Computed values

r²SCAN predicts that MnP5Si3 (P1, no. 1) has an enthalpy of formation of -0.2 eV atom⁻¹.

r²SCAN gives the (11-1) facet of LaMg3S6Sb5Se6 (Cm, no. 8) a surface formation energy of 0.3 J/m^2.

r²SCAN gives PaOsSb3 (Pbcm) a cell volume per atom of 24 A^3/atom.

r²SCAN gives the (110) surface of Cu6Sn4Si6P12S (I-43m) (remark: may be polar) a surface formation energy of 0.8 J/m^2.

r²SCAN predicts that the (112) facet of N10Ta3V5 (Cmcm, no. 63) has an E_vac − E_F of 4.2 eV.

r²SCAN+rVV10 predicts that Cu3Ge2Li3Mg2Si (Imm2, no. 44) has a photon-energy span of the optically clear window above the lowest-lying plasmon mode of 0.00 eV, a width of the photon-energy interval showing hyperbolic behaviour of 0.00 eV, a chroma √(a*² + b*²) of 26, a color coordinate L* of 56, an a* value of -7 and a b* of -25.

a learned potential, harmonic, on a structure that the potential relaxed and DFT didn't predicts that H4LiPd3 (Pbam, no. 55) has a lowest zone-center optical phonon frequency (MLIP, imaginary shown as negative) of 24 cm⁻¹, a highest zone-centre mode wavenumber from an ML force field neglecting LO/TO splitting of 989 cm⁻¹, a MLIP-predicted frequency of the softest cell-doubling mode (negative for an unstable mode) of -66 cm⁻¹, a frequency of the most unstable phonon mode with a machine-learned interatomic potential (negative, or 0 if all modes are stable) of -66 cm⁻¹ and a MLIP maximum phonon frequency of 990 cm⁻¹.

r²SCAN+U predicts that CuGd2O6Ti (P2_1/c, no. 14) (remark: without LO-TO splitting) has a highest Γ-point phonon frequency of 695 cm⁻¹.

B3LYP predicts that Al3B2Li5Te10 (I-42d, no. 122) has a magnetic moment of 0.0 μB/atom.

r²SCAN, from the optical spectrum gives Be2C5Ta4 (P-3m1, no. 164) (wavelength: 633, thickness: 10) a free-carrier plasma energy of 5.07 eV.

r²SCAN with independent particles and HSE06's gap, where absorption reaches 1 per μm gives Br7Cs3S2Ti2 (Cmcm, no. 63) an E(α = 1 μm⁻¹) of 2.47 eV.

r²SCAN predicts that the (01-12) facet of BeF6Si (R-3, no. 148) has an E_vac − E_VBM of 10.8 eV.